Calculated properties

Co in P63/mmc, free-standing 0.79 nm thick (0001) film, 4 atomic layers, with 9.6 N atoms/nm² adsorbed in an ordered layer on the top face; RPBE on rescaled PBEsol geometries (remark: not checked against measurements); nitrogen adsorption energy ΔE_ads per adatom (referenced to ½ N₂, negative if favorable, without zero-point correction) 0.39 eV
monoclinic-phase HfO₂ (1̄11), bare prior to replacing O with 2 F (5.3 per square nanometre), recoil ejection of HfF from the surface, outward normal recoil of the entire HfF group, E = 20.54 eV (3 Hf-O + 4 Hf-F bonds to the substrate, Hf depth 1.86 Å from the topmost atom), 1.31 nm² lateral cell, 0 K, 1 trajectory, ejected fragment = kicked atoms + ligands carried along − any that split off; r²SCAN molecular dynamics (remark: may be off, as the trajectory didn't conserve energy well); peak retarding force on the leaving fragment 7.80 eV/Å; upward displacement of the departing fragment at the peak retarding force 1.96 angstrom
amorphous oxide with a metal composition of In:Ga:Zn = 4:1:1, O atom (bonded to 1 In and 2 Zn; 3.34 Å from the defect) at an O vacancy (charge +2; the missing O was bonded to 2 In and 1 Ga; nearest metals In at 2.3 Å, Ga at 2.6 Å, In at 2.8 Å, Zn at 3.0 Å and In at 3.8 Å); LAK on r²SCAN geometries (remark: such values missed their lab check; a learned potential made the glass); C_Q(¹⁷O) 5.11 MHz
Hf₀.₅Zr₀.₅O₂/SiO₂ gate stack on Si(001), O atom (bonded to 2 Si at 1.59 to 1.72 Å with an angle of 149°; 2.3 Å from the defect's centre; 1.4 Å into the amorphous SiO2 from the Si/SiO2 interface at the channel's lower face) at interstitial H (charge -1; 2.5 Å into the amorphous SiO2 from the SiO2/Hf0.5Zr0.5O2 interface nearest the channel's lower face) in a stack; r²SCAN ΔSCF on HSE06 geometries (remark: atoms' shifts narrowly missed their lab check; one small model of the interface; atoms move off their sites); XPS binding-energy shift of O 1s from the same atom's defect-free value -1.83 eV
subsurface interstitial F under the Si/Ti-terminated C54-TiSi₂(131) surface, axes a < b < c, the most weakly bound atom of an adsorbed layer of 9.5 F atoms/nm² (7 per cell), with the others left on the surface, most stable site 2.15 to 4.3 Å deep; rev-vdW-DF2 (remark: metastable, as a structure with a displaced host atom lies lower); h_F above the clean-surface top atomic plane -3.74 angstrom; nearest-neighbor F–Si distance 1.81 angstrom; nearest-neighbor F–Ti distance 2.04 angstrom; nearest-neighbor F–F distance between this atom and the rest of the layer 5.22 angstrom; partial charge on F from Bader analysis -0.94 e
Zn at the Mo(001)/TiN(001) coincidence interface, Mo-site substitutional solute 1.6 Å off the interface plane, 1 solute per 0.79 nm², 8:9 surface-cell ratio, 45° in-plane rotation, TiN under -0.7% and -0.7% strain; DFT-r2SCAN (remark: not checked against measurements; an idealized interface, with no sites tried inside the TiN); E_seg vs. substitutional solute in bulk Mo (E_seg < 0: segregation favored) -0.66 eV
protonolysis reaction BBrF₂(g) + HF(g) → BF₃(g) + HBr(g); CCSD(T)//ωB97X-D3(BJ) (remark: the same calculation in ωB97M-V missed its lab check on activation energies; its basis overbinds saddles with such heavy atoms, so the barrier is probably too low); H(TS) − H(separated reactants) at 298 K on the singlet (S = 0) surface 46.1 kJ/mol
entrance-channel complex of the gas-phase Ga(C₂H₅)₃ + NH₂ → Ga(C₂H₄)(C₂H₅)₂ + NH₃ abstraction, 2S+1 = 2; ωB97X-D3(BJ); entropy with respect to the infinitely separated reactants (298 K, 1 bar) -125.9 J/(mol K); length of the additional Ga-N bond between the two reactants 1.84 angstrom; Mayer bond order for the additional inter-reactant Ga-N bond 1.13; Hirshfeld charge of the first reactant fragment 0.22 e; summed atomic spin populations Σρ_spin of the reactant 1 fragment 0.95
solid C6H18Cl2NSbSi2 (SMILES C[Si](C)(C)[N]([Sb]([Cl])[Cl])[Si](C)(C)C), molecular crystal in the P1̄ structure, primitive cell of 4 formula units; r²SCAN-D4//rev-vdW-DF2 (remark: the same calculation in rev-vdW-DF2 missed its lab check on differences between like compounds); electronic energy change on sublimation (no vibrational terms) 92.6 kJ/mol; subl. enthalpy (298 K, ΔE_static − 2RT approximation) 87.6 kJ/mol; D4 contribution to ΔE_sub (static) 58.2 kJ/mol
an extra Bi atom in amorphous La2O3, Fermi level at mid-gap; DFT-r2SCAN (remark: not checked against measurements; a learned potential made the glass); lowest-energy charge state 1 e
atomic N coadsorbed with Cp on Rh(111) (Cp preadsorbed at 1.9 per nm²), surface cell area 1.57 nm²; RPBE//rev-vdW-DF2 (remark: the same calculation in rev-vdW-DF2 missed its lab check on clean surfaces); formation energy w.r.t. NH₃(g) + H₂(g) 0.79 eV
the reaction Pt(acac)2(g) + 3/4 CH3CH(CH3)OH(g) → Pt(s) + 7/4 Hacac(g) + 3/4 CH3C(CH3)O(g) + 3/8 C2H4(g) + 1/2 CO(g), Hacac: acetylacetone (enol), acac: acetylacetonate; CCSD(T) with measured sublimation enthalpies; Δ_rH(298 K) -0.62 eV
cuprite (cuprous oxide), complex formed by a zinc dopant on a copper site and a zinc dopant on a copper site, charge 0, atom: O with 3 Cu at 1.82 to 1.89 Å and 1 Zn at 1.96 Å, 2.0 Å from the defect; HSE06 ΔSCF on r²SCAN geometries (remark: such values missed their lab check); O 1s BE shift vs. pristine crystal -0.50 eV
amorphous indium gallium oxide with an atomic In:Ga ratio of 1:2, O atom (neighbours Ga at 1.88 Å (which has 5 O), Ga at 1.92 Å (5 O), In at 2.06 Å (5 O)), defect-free, melt-quenched sample 8, broadened by 1 eV, energy scale aligned to the experimental peak of ZnO; r²SCAN with half a core hole (remark: such values missed their lab check; a learned potential made the glass); O K-edge onset energy (σ = 0.25 Mb) 532.38 eV; normalized first moment of the O K-edge XAS spectrum over 528–548 eV 539.42 eV; O K-edge NEXAFS peak position (1st of 4) 534.7 eV; O K-edge XAS peak position (peak 2 of 4) 537.2 eV; O K-edge XANES peak position (peak 3 of 4) 540.6 eV; O K-edge XANES peak energy (peak 4 of 4) 547.0 eV
amorphous InGaZnO₄ generated with a cooling rate of 3 K/ps, Zn atom (bonded to 4 O at 1.90 to 2.11 Å), defect-free, melt-quenched sample 6; LAK on r²SCAN geometries (remark: such values missed their lab check; a learned potential made the glass); ⁶⁷Zn NQCC (C_Q) 25.6 MHz
Ga7AlAs8 in F-43m, P on Al's site, an ordered alloy; DD-RSH-CAM; ZPL energy for electron capture by the +2 charge state 0.97 eV; Franck–Condon shift for electron capture at charge +2 0.18 eV; avg. phonon energy (e⁻ capture at q = +2) 23 meV; lower bound on the Huang–Rhys factor S for electron capture in charge state +2 7.9; classical electron capture barrier ΔE_b (initial charge +2) 0.88 eV; photoluminescence peak energy for radiative recombination of a conduction-band electron with the defect in charge state +2 0.79 eV
amorphous gallium zinc oxide with an atomic Ga:Zn ratio of 1:5, O atom (bonded to 1 Ga and 3 Zn; 2.80 Å from the defect) at an O vacancy holding two H (charge 0; as two H on metals; the missing O was bonded to 1 Ga and 3 Zn; nearest metals Ga at 1.6 Å, Zn at 2.1 Å, Zn at 2.2 Å, Zn at 3.0 Å and Zn at 3.5 Å); LAK on r²SCAN geometries (remark: such values missed their lab check; a learned potential made the glass; includes a lasting rearrangement of the glass); C_Q(¹⁷O) 1.83 MHz
α-cristobalite SiO₂(101) with 4.9 single Si-OH groups per nm², reaction O-Zr(NMe2)3* + NH2 → O-Zr(NMe2)2(NMeCH2)* + NH3 (hydrogen abstraction by a radical; following O-H* + Zr(NMe2)4 → O-Zr(NMe2)3* + HNMe2; the grafted Zr is bonded to one O and one OH of the surface), 1.63 nm² surface cell; ωB97M-V//r²SCAN+rVV10 (remark: not checked against measurements; the starting surface has a lower form); ΔE_ads before reaction (negative if bound) -0.02 eV; E_rxn (separated products vs. separated reactants) -0.96 eV; ΔE_rxn from the separated reactants to the adsorbed products, prior to desorption -1.11 eV; desorption energy of the gas-phase product 0.14 eV
ScAl in Pm3̄m, iridium diffusing by the vacancy mechanism, replacing aluminum, with an aluminum-site vacancy as its partner; DFT-r2SCAN (remark: this method missed its lab check; the whole cell distorts, so it may depend on the cell's size; an upper bound); activation energy of diffusion at a fixed vacancy concentration 2.57 eV
gaseous SnClI2, name: chlorodiiodotin; G0W0@ωB97X-D3(BJ)//ωB97X-D3(BJ) (remark: not checked against measurements); binding energy of occupied level 1, counted from the highest, with levels of like energy grouped 8.9 eV; binding energy of occupied level 2, counted from the highest, with levels of like energy grouped 10.0 eV; binding energy of occupied level 3, counted from the highest, with levels of like energy grouped 10.3 eV; binding energy of occupied level 4, counted from the highest, with levels of like energy grouped 10.5 eV; binding energy of occupied level 5, counted from the highest, with levels of like energy grouped 10.8 eV; binding energy of occupied level 6, counted from the highest, with levels of like energy grouped 11.1 eV
interstitial H in amorphous In-Ga-Zn oxide (In:Ga:Zn = 2:3:1), 174-atom sample no. 2, Fermi level at the conduction band minimum, against ½H2; HSE06 (relaxed in HSE06) (remark: a learned potential made the glass; not checked against measurements); most-stable-site formation energy (charge -1, OH plus two adjacent trapped electrons) -0.32 eV
amorphous LaAlO3, reaction La-O + CH3OH → La-OCH3 + H-O of one molecule with one La-O bond, at one 2.64 Å bond picked as typical, with the attacked La bonded to 7 O, and the leaving O to 2 Al and 1 La at angles of 92° and 113° to the bond; r²SCAN+rVV10 (remark: a learned potential made the glass; other bonds change too; the attacked bond doesn't fully break); ZPE(products) − ZPE(free reactant molecule) − ZPE(empty glass) 0.14 eV
MgO(111) surface after fluorination (13.1 F in bridging sites per nm²) and adsorption of 4.4 HF per nm², 0.92 nm² surface cell; r²SCAN+rVV10 (remark: a rebuilt layer, which a real surface needn't reach; from a provisional projection); bond-averaged ICOHP before surface treatment for the retained back bonds to magnesium of a raised surface oxygen atom binding 1 added H -1.30 eV; average ICOHP(O–Mg) after modification over the back bonds that remain intact for a lifted surface O bound to 1 added H -1.81 eV
gaseous SiF2(OSiH3), name: difluoro(siloxo)silicon; G0W0@ωB97X-D3(BJ)//ωB97X-D3(BJ) (remark: not checked against measurements); binding energy of occupied level 7, counted from the highest, with levels of like energy grouped 16.1 eV; binding energy of occupied level 8, counted from the highest, with levels of like energy grouped 16.2 eV; binding energy of occupied level 9, counted from the highest, with levels of like energy grouped 16.7 eV; binding energy of occupied level 10, counted from the highest, with levels of like energy grouped 17.0 eV; binding energy of occupied level 11, counted from the highest, with levels of like energy grouped 17.0 eV; binding energy of occupied level 12, counted from the highest, with levels of like energy grouped 17.8 eV